First-principles data

Calculations on the (11-20) surface of BeGeAs2 (R3m) (3.9 Å film) with PBEsol yield an electron affinity (EA) of 4.36 eV.

Calculations on a (001)-oriented surface of GeSiO4 (P2_1/c, monoclinic) (9.4 Å film) with PBE+D3(BJ) yield an electron affinity (EA) of 4.47 eV.

Calculations on a (11-20)-oriented surface of NaBeAs (P6_3/mmc, hexagonal) (9.6 Å film) with SCAN yield an electron affinity (EA) of 2.84 eV.

With LDA, we obtain for a 2D sheet of In2TeSe (Pmn2_1, orthorhombic) (1 layer) an electron affinity (EA) of 4.47 eV.